crystal & symmetry & theory & result \\
\hline
A-site-ordered perovskite AgCu3V4O12 & - & r2SCAN meta-GGA & highest NQR line (O) 0.518 MHz \\
C12H15ClN2OS & P-1 & r2SCAN+rVV10 & hole mass (along b) 9.0 m_e \\
orthorhombic Ba5In2Sb6 & Pbam & r2SCAN+rVV10 & volume 38.0 Å³ per atom \\
olivine iron phosphate & Pnma & r2SCAN+U & elastic constant (C11) 160 GPa; elastic constant (C12) 5.0 GPa; elastic constant (C13) 44.2 GPa; elastic constant (C22) 145 GPa; elastic constant (C23) 7.7 GPa; elastic constant (C33) 131 GPa \\